First-principles data

BaCuScTe2S (No. 63)
functional: r2SCAN+rVV10
calculated direct gap E_g,dir with spin-orbit coupling included: 0.82 eV

EuFe2Si2 (No. 139)
functional: r²SCAN
real part of the dielectric function at 633 nm: 2.9
Im(ε) at 633 nm: 18

Y2Co2Ru (No. 15)
functional: r²SCAN
DOS(E_F): 0.51 per eV per atom

Cs2NaAlAs2 (No. 72)
functional: r2SCAN+rVV10
volume per atom: 30.4 Å³ per atom

Hf2Ir3In2 (R-3m)
functional: r²SCAN
ρλ along the worst axis: 25.5 ×10⁻¹⁶ Ω m²

MgCu3Zn9 (No. 12)
functional: r²SCAN
width of the hyperbolic frequency range: 0.00 eV
average interband dielectric loss factor ε″ over the 800–2500 nm band: 80

CdNiGe2O6 (C2/c)
functional: r2SCAN+U
⟨V_Bader⟩(Cd): 14.0 Å3
⟨V_Bader⟩(Ni): 8.8 Å3
⟨V_Bader⟩(Ge): 7.8 Å3
⟨V_Bader⟩(O): 13.1 Å3

La2Mg6Si3 (P-62m)
functional: r²SCAN
formation energy from the elements: -0.38 eV atom⁻¹

SrLa2O4 (No. 63)
functional: r²SCAN
energy separation ΔE to the next valence band: 0.12 eV

Rb2NaAlCl6 (No. 225)
functional: HSE06
calculated energy gap: 5.71 eV

ZnFe2(SeO3)4 (No. 7)
functional: r2SCAN+U
Zn 3d PDOS per atom integrated over occupied states: 9.9
mean energy of the filled zinc 3d states measured from the valence band edge: -4.62 eV
Fe 3d PDOS per atom integrated over occupied states: 5.6
mean energy of the filled iron 3d states measured from the valence band edge: -5.83 eV
Se 4p PDOS per atom integrated over occupied states: 2.1
mean energy of the filled selenium 4p states measured from the valence band edge: -4.89 eV

MnPd3Zn (No. 63)
functional: r²SCAN
average Bader charge of Mn: 0.91 e
average Bader charge of Pd: -0.44 e
average Bader charge of Zn: 0.41 e

Y6MgNi2 (No. 71)
functional: r²SCAN
magnetic moment: 0.00 Bohr magnetons per atom

Tl3InBr4 (No. 139)
functional: r2SCAN+rVV10 shifted to the HSE06 gap
n_∞: 2.27
clamped-ion dielectric permittivity ε(∞): 5.15
refractive index n (λ = 589 nm): 2.49
Δn(λ → ∞): 0.004
birefringence at 589 nm: 0.009
direct-transition absorption onset at α = 1 × 10⁴ cm⁻¹: 2.06 eV

NiCu5Zn2 (No. 123)
functional: r²SCAN
ρλ along the worst axis: 7.97 ×10⁻¹⁶ Ω m²

Mg2CdTe3 (No. 9)
functional: r2SCAN+SOC
spin-orbit-induced spin splitting in the valence band: 0.00 meV
energy separation of the spin-split conduction bands: 0.00 meV